LiCa$_2$IO$_6$ (R$\bar{3}$) by r2SCAN => formation energy per atom -2.00 eV per atom
YZrRh$_2$ (P4/mmm) by r2SCAN => formation energy per atom -0.86 eV per atom
TlVI3 (C2/c) by r2SCAN+U+rVV10 => formation energy per atom -0.72 eV per atom
LiTaCl$_6$ (P$\bar{3}$1m) by r2SCAN+rVV10 => formation energy per atom -1.74 eV per atom
Ag$_2$CrV$_2$S$_6$ (C2/m) by r2SCAN => formation energy per atom -0.83 eV per atom
spinel MgIn$_2$Se$_4$ by r2SCAN+rVV10 => formation energy per atom -0.91 eV per atom
La4CoIn12 (Im-3m) by r2SCAN => formation energy per atom -0.53 eV per atom
CuMo$_6$Se$_6$ (C2/m) by r2SCAN+rVV10 => formation energy per atom -0.44 eV per atom
PtAgAu2 (P4/mmm) by r2SCAN => formation energy per atom -0.03 eV per atom
Sc$_3$RuPd$_2$Ga$_3$ (P$\bar{6}$2m) by r2SCAN => formation energy per atom -0.81 eV per atom
Y$_2$Pt$_{12}$Si$_7$ (P$\bar{3}$) by r2SCAN => formation energy per atom -0.96 eV per atom
C16H10HgN4S4 (C2) by r2SCAN+rVV10 => formation energy per atom 0.06 eV per atom
BaSrGe (Pnma) by r2SCAN => formation energy per atom -0.66 eV per atom
MnNi$_2$Pd$_8$ (C2/m) by r2SCAN => formation energy per atom -0.12 eV per atom
Ho$_5$CoSb$_2$ (Pnma) by r2SCAN+rVV10 => formation energy per atom -0.81 eV per atom
SrRhCuSb2 (P4/nmm) by r2SCAN => formation energy per atom -0.66 eV per atom